Calculated properties

We ran LAK on H substituting for O in beta-cristobalite SiO2 (I-42d) (1 in 16) and found that its net spin magnetic moment per cell is 1 μ_B and its highest spin magnetic moment among all atomic sites is 0.209 μ_B. When a substitutional N impurity at the O site (site 3 of 3) in TlVO<sub>3</sub> (thallium(I) metavanadate) (Pbcm) (1/24 substitution) is calculated with PBEsol, the net spin magnetic moment per cell is 1 μ_B and the highest spin magnetic moment among all atomic sites is 0.311 μ_B. When O substituting for F in LiF (Fm-3m) (1 in 27) is calculated with vdW-DF2, the net spin magnetic moment per cell is 1 μ_B and the highest spin magnetic moment among all atomic sites is 0.863 μ_B. We ran WC on a neutral Cd monovacancy (site 2 of 3) in Al<sub>2</sub>Cd<sub>3</sub>O<sub>8</sub>Sn (Cm) (simulation box of 28 atoms) and found that its net spin magnetic moment per cell is 2.002 μ_B and its highest spin magnetic moment among all atomic sites is 0.174 μ_B. We ran PBEsol on a neutral N monovacancy in β-gallium mononitride (simulation box of 32 atoms) (remark: doubtful) and found that its net spin magnetic moment per cell is 0.400 μ_B and its highest spin magnetic moment among all atomic sites is 0.027 μ_B. We ran LDA on a neutral Se monovacancy (site 1 of 3) in Hf<sub>2</sub>Se<sub>6</sub>Zr (P-3m1) (simulation box of 36 atoms) (remark: doubtful: the moment doesn't fit the electron count, so bands are partly filled on this k-mesh) and found that its net spin magnetic moment per cell is 1.192 μ_B and its highest spin magnetic moment among all atomic sites is 0.264 μ_B. When a substitutional Si impurity at the Ga site in GaIn<sub>3</sub>Se<sub>4</sub> (P3m1) (1/4 substitution) is calculated with PBE+D3(BJ) (remark: doubtful), the net spin magnetic moment per cell is 0.333 μ_B and the highest spin magnetic moment among all atomic sites is 0.032 μ_B. When a neutral Sb monovacancy in rosiaite-type strontium metaantimonate (simulation box of 27 atoms) is calculated with PBEsol, the net spin magnetic moment per cell is 5 μ_B and the highest spin magnetic moment among all atomic sites is 0.607 μ_B. We ran PBEsol on a substitutional Al impurity at the Sn site in Mg<sub>3</sub>O<sub>8</sub>Sn<sub>2</sub>Zn (R-3m) (1/4 substitution) and found that its net spin magnetic moment per cell is 0.998 μ_B and its highest spin magnetic moment among all atomic sites is 0.111 μ_B. We ran mBJ on O substituting for N in willemite-II Si3N4 (I-43d) (1 in 16) (remark: doubtful) and found that its net spin magnetic moment per cell is 0.250 μ_B and its highest spin magnetic moment among all atomic sites is 0.017 μ_B. We ran PBE on a neutral Al vacancy in ScGa2AlO6 (R3) (40-atom cell) and found that its net spin magnetic moment per cell is 3 μ_B and its highest spin magnetic moment among all atomic sites is 0.271 μ_B. We ran PBEsol on a substitutional Sb impurity at the Mg site in MgCr<sub>2</sub>O<sub>4</sub> (magnesium chromite) (I4<sub>1</sub>/amd) (1/4 substitution) (remark: doubtful) and found that its net spin magnetic moment per cell is 0.077 μ_B and its highest spin magnetic moment among all atomic sites is 2.806 μ_B.